First-principles data

| formula | symmetry | theory | formation energy [eV per atom] |
|---|---|---|---|
| Sc<sub>2</sub>RuRh | No. 225 | r2SCAN | -0.85 |
| SbS<sub>2</sub> | No. 12 | r2SCAN+D4 | -0.25 |